{"compound": "PtNi2Cu5 (100)", "space_group": "I4/mmm, No. 139", "system": "7.2 Å film", "method": "DFT (PBEsol)", "work function [eV]": 5.0}